Mg$_{3}$HfTi$_{2}$Ir$_{3}$Al$_{3}$ [Imm2] was studied in r2SCAN meta-GGA, where its mean distance from Hf to its 8 nearest neighbours equals 2.771 Å.
Mg$_{3}$Hf$_{2}$ZrIr$_{3}$Al$_{3}$ [Imm2] was studied in HSE06 hybrid DFT, where its mean distance from Hf to its 8 nearest neighbours equals 2.765 Å.